formula; space group; method; volume [Å³/atom]
Na₃Ni₁₀O₂₀; #51; r2SCAN+rVV10; 11.4
Tl11InI8; P4; PBE; 43.7